First-principles data

formula & space group & theory & remark & net magnetic moment μ [μ_B/atom] \\
\hline
Y6ScZr3Pt6 & P312 & r2SCAN meta-GGA & the magnetic order is undecided & 0.00 \\
Rb2Ca3Si4Te4O24 & R-3 & r2SCAN+rVV10 & - & 0.00 \\
In4GaAs5 (indium gallium arsenide) & Imm2, no. 44 & r2SCAN+rVV10 & - & 0.00 \\
Ca2AgAsSe & P-6m2, no. 187 & r2SCAN meta-GGA & - & 0.00 \\